Computed values

We ran r²SCAN+rVV10 on Tl3Ce2BiSe6 (C2/m) and found that its sizes of spin moments (with spin-orbit coupling, Ce) is 1.00 μB.
When orthorhombic CuTiSnS4 (Imma, No. 74) is calculated with r2SCAN meta-GGA, the sizes of spin moments (with spin-orbit coupling, Ti) is 0.38 μB.
When monoclinic ZrMnSb2 (C2/m, No. 12) is calculated with r2SCAN meta-GGA, the sizes of spin moments (with spin-orbit coupling, Zr) is 0.19 μB and the sizes of spin moments (with spin-orbit coupling, Mn) is 3.84 μB.
We ran r2SCAN meta-GGA on NaLiNpO4 (Imma) and found that its sizes of spin moments (with spin-orbit coupling, Np) is 0.84 μB.
When TaMnCoIr (Pmmm) is calculated with r2SCAN meta-GGA, the sizes of spin moments (with spin-orbit coupling, Mn) is 3.78 μB, the sizes of spin moments (with spin-orbit coupling, Co) is 1.70 μB, the sizes of spin moments (with spin-orbit coupling, Ir) is 0.41 μB and the net spin moment (with spin-orbit coupling) is 5.73 μB per formula unit.
When Cs3U3SnS8 (R-3m) is calculated with r²SCAN+rVV10, the sizes of spin moments (with spin-orbit coupling, U) is 2.02 μB and the net spin moment (with spin-orbit coupling) is 6.65 μB per formula unit.
We ran r2SCAN meta-GGA on HfTa2Co9 (R-3m) and found that its sizes of spin moments (with spin-orbit coupling, Hf) is 0.31 μB, its sizes of spin moments (with spin-orbit coupling, Co) is 1.65 μB and its net spin moment (with spin-orbit coupling) is 13.22 μB per formula unit.
When monoclinic Hf2Fe7 (C2/m, No. 12) is calculated with r2SCAN meta-GGA, the sizes of spin moments (with spin-orbit coupling, Hf) is 0.46 μB and the net spin moment (with spin-orbit coupling) is 15.67 μB per formula unit.
We ran r²SCAN+rVV10 on orthorhombic TlCeFeS3 (Cmcm, No. 63) and found that its sizes of spin moments (with spin-orbit coupling, Ce) is 0.76 μB and its sizes of spin moments (with spin-orbit coupling, Fe) is 3.20 μB.
We ran r²SCAN+rVV10 on orthorhombic SnVS3 (Pnma, No. 62) and found that its sizes of spin moments (with spin-orbit coupling, V) is 1.36 μB and its net spin moment (with spin-orbit coupling) is 1.22 μB per formula unit.
When tetragonal Mn2RuIr9 (P4/mmm, No. 123) is calculated with r2SCAN meta-GGA, the sizes of spin moments (with spin-orbit coupling, Mn) is 3.47 μB.
We ran r²SCAN+rVV10 on orthorhombic CsCeMnTe3 (Cmcm, No. 63) and found that its sizes of spin moments (with spin-orbit coupling, Ce) is 1.03 μB and its sizes of spin moments (with spin-orbit coupling, Mn) is 4.30 μB.